Simulation summary

Cd2CaO3 (Cmcm) by derived from AMSET without the carriers' screening of phonons (r2SCAN's bands fitted to HSE06's, with spin-orbit coupling), and from the phonons' Boltzmann equation (r2SCAN) -> peak figure of merit with holes at 900 K for the lattice scaled from 300 K 0.214
InGa3O6 (Cm) by r2SCAN -> lattice thermal conductivity in its best direction at 300 K by the Boltzmann equation in r2SCAN 5.80 W/(m K)
GaMgAgTe3 (I-42d) by r2SCAN -> formation energy -0.56 eV/atom
CuPdHf4 (Cmmm) by Meep, on r2SCAN -> wire-grid extinction ratio at 248 nm 30.4 dB, wire-grid transmittance at 248 nm 45 %